DFT results

Formula & Space group & Case & Theory & Remark & Result \\
\hline
non-crystalline Ga-Zn oxide of metal composition Ga:Zn = 1:1 & - & O atom (neighbours Ga at 1.83 Å (which has 4 O), Ga at 1.91 Å (3 O), Zn at 1.95 Å (4 O); 2.62 Å from the defect) at interstitial H (charge -1; as H on metal; nearest metals Ga at 1.6 Å, Zn at 2.4 Å, Ga at 3.0 Å, Ga at 3.2 Å and Zn at 3.3 Å) & LAK ΔSCF on r2SCAN geometries & not checked against measurements; a learned potential made the glass; usually not the lowest form at this charge; without the cell's charged background, about 0.2 eV higher per unit of positive charge & O 1s BE shift vs. mean O BE of the defect-free film 0.07 eV \\
non-crystalline In-Ga oxide of metal composition In:Ga = 1:1 & - & O atom (neighbours Ga at 1.89 Å (which has 4 O), In at 2.14 Å (6 O), Ga at 2.18 Å (5 O), In at 2.37 Å (6 O); 2.63 Å from the defect) at interstitial H (charge -1; as H on metal; nearest metals Ga at 1.8 Å, In at 2.0 Å, In at 2.7 Å, In at 3.1 Å and In at 3.4 Å) & LAK ΔSCF on r2SCAN geometries & not checked against measurements; a learned potential made the glass; usually not the lowest form at this charge; includes a lasting rearrangement of the glass; without the cell's charged background, about 0.2 eV higher per unit of positive charge & O 1s BE shift vs. mean O BE of the defect-free film -0.29 eV \\
amorphous In-Ga-Zn oxide (In:Ga:Zn = 1:2:1) & - & O atom (neighbours Ga at 1.93 Å (which has 4 O), Ga at 2.02 Å (4 O), Zn at 2.07 Å (5 O), In at 2.30 Å (5 O); 2.9 Å from the defect) at an O vacancy (charge +2; the missing O was bonded to 2 Ga and 1 Zn; nearest metals Zn at 2.2 Å, Ga at 2.3 Å, Ga at 2.6 Å, Zn at 3.3 Å and Zn at 3.5 Å) & LAK ΔSCF on r2SCAN geometries & not checked against measurements; a learned potential made the glass; without the cell's charged background, about 0.2 eV higher per unit of positive charge & O 1s BE shift vs. mean O BE of the defect-free film 0.72 eV \\
monoclinic HfO2 & P2_1/c, no. 14 & S_O, charge 0, on the O site with 3 Hf at 2.04 to 2.14 Å, atom: O with 4 Hf at 2.08 to 2.26 Å, 4.3 Å from the defect & PBEsol ΔSCF on r2SCAN geometries & such values missed their lab check & O 1s binding energy shift with respect to the corresponding site in the pristine bulk 0.29 eV; O 1s core-level shift with respect to the site-averaged pristine bulk value 0.52 eV \\